Computed values

Formula; System; Method; Remark; Dopant scattering potential for holes (rms matrix element times cell volume, between states 0.67 Å⁻¹ apart and 0.38 eV from the band edge) [eV Å³]
B-doped Si (Fd-3m, 9.2×10²⁰ cm⁻³, 1.85 at.% substitutional B); neutral dopants in a periodic supercell, undoped r2SCAN lattice parameters, without SOC; r²SCAN; not checked against measurements; 12